First-principles data

Within PBEsol, an As-for-Si substitution in hexagonal La2PdSi3 (space group P6/mmm, hexagonal) (1 in 12) is found to have an electronic DOS in a window of about ±0.4 eV centered on the Fermi energy of 0.424 states/eV per atom.
Within PBEsol, a Cd-for-Nb substitution in A15 niobium-three-tin (space group Pm-3n, cubic) (1 in 24) is found to have an electronic DOS in a window of about ±0.4 eV centered on the Fermi energy of 0.939 states/eV per atom.
An Ag-for-Pd substitution in tetragonal Ti2Pd2Ni2InAl (space group P-4m2, tetragonal) (1 in 8) was studied in r2SCAN, where its electronic DOS in a window of about ±0.4 eV centered on the Fermi energy equals 0.705 states/eV per atom.
Within PBEsol, a neutral La vacancy (next to 3 As and 3 Sb) in monoclinic La6Sb3As2Te (space group C2/m, monoclinic) (36-atom cell) is found to have an electronic DOS in a window of about ±0.4 eV centered on the Fermi energy of 0.287 states/eV per atom.
A Sb-for-As substitution in Th3P4-type Np3As4 (1 in 16) was studied in AM05, where its electronic DOS in a window of about ±0.4 eV centered on the Fermi energy equals 2.591 states/eV per atom, its spin polarization P close to the Fermi level equals 86.59 %, its total spin moment ms of the cell equals 36.81 μ_B and its max. atomic spin moment ms equals 3.168 μ_B.
Within HSE06, orthorhombic Mg8Ag2In (space group Imm2, orthorhombic) is found to have an electronic DOS in a window of about ±0.4 eV centered on the Fermi energy of 0.289 states/eV per atom.
A neutral Ge self-interstitial in rhombohedral Sn2Si6C7Ge (space group R3m, rhombohedral) (48-atom cell) was studied in PBEsol, where its electronic DOS in a window of about ±0.4 eV centered on the Fermi energy equals 0.095 states/eV per atom.
trigonal Fe6Co5Ni (space group P-3m1, trigonal) was studied in PBEsol+SOC, where its electronic DOS in a window of about ±0.4 eV centered on the Fermi energy equals 0.971 states/eV per atom, its max. atomic spin moment ms equals 2.699 μ_B and its magnitude of the largest atomic orbital magnetic moment equals 0.068 μ_B.
tetragonal RhPt2Cu5 (space group I4/mmm, tetragonal) was studied in LDA+SOC, where its electronic DOS in a window of about ±0.4 eV centered on the Fermi energy equals 0.814 states/eV per atom.
Within r²SCAN+SOC, an Y-for-Mo substitution (12-fold site) in tetragonal Mo3B2 (space group P4/mbm, tetragonal) (8.33% Y) is found to have an electronic DOS in a window of about ±0.4 eV centered on the Fermi energy of 0.498 states/eV per atom.
Within r2SCAN, a W-for-Sc substitution in trigonal Sc3RuGa3Ge2 (space group P31m, trigonal) (1 in 9) is found to have an electronic DOS in a window of about ±0.4 eV centered on the Fermi energy of 0.300 states/eV per atom.
A Nb-for-Zr substitution in monoclinic ZrTiSe4 (space group P2/m, monoclinic) (1 in 4) was studied in vdW-DF, where its electronic DOS in a window of about ±0.4 eV centered on the Fermi energy equals 0.410 states/eV per atom.
Within PBEsol, a Nb-for-Hf substitution in orthorhombic MgHfPt2Bi2 (space group Fdd2, orthorhombic) (1 in 4) is found to have an electronic DOS in a window of about ±0.4 eV centered on the Fermi energy of 0.213 states/eV per atom.
A Zr-for-Ca substitution in cubic CaAgZn4 (space group F-43m, cubic) (1 in 4) was studied in PBEsol, where its electronic DOS in a window of about ±0.4 eV centered on the Fermi energy equals 0.439 states/eV per atom.
tetragonal Ba2RhAgN (space group P4/mmm, tetragonal) was studied in GAM, where its electronic DOS in a window of about ±0.4 eV centered on the Fermi energy equals 0.455 states/eV per atom.
A vanadium-for-Ti substitution in rhombohedral Hf2NbTi2C5 (space group R-3m, rhombohedral) (1 in 8) was studied in r2SCAN, where its electronic DOS in a window of about ±0.4 eV centered on the Fermi energy equals 0.231 states/eV per atom.